Computed values

With HSE, we obtain for Au on C's site in C in Fd-3m (charge -1, spin 1, about C3v symmetry, nucleus: C with 3 C at 1.47 to 1.50 Å and 1 Au at 1.91 Å, 1.91 Å from the atom with the most spin, mean of 3 alike) a ¹³C hyperfine A-tensor eigenvalue closest to zero of 4.04 MHz, a ¹³C hyperfine principal value A_2 (intermediate in magnitude) of 5.74 MHz, a ¹³C hyperfine principal value A_zz (largest in magnitude) of 62.7 MHz and a core-polarization correction to the ¹³C Fermi-contact hyperfine coupling of -24.1 MHz.

With HSE, we obtain for Hg on Si's site in 4H-SiC in P63mc (4H polytype, charge 0, spin 1, on the hexagonal site of Si, about Cs symmetry, nucleus: C with 4 Si at 1.88 to 1.89 Å, 2.88 Å from the atom with the most spin, mean of 2 alike) a ¹³C hyperfine A-tensor eigenvalue closest to zero of 4.80 MHz, a ¹³C hyperfine principal value A_2 (intermediate in magnitude) of 4.88 MHz, a ¹³C hyperfine principal value A_zz (largest in magnitude) of 12.3 MHz and a core-polarization correction to the ¹³C Fermi-contact hyperfine coupling of -2.59 MHz.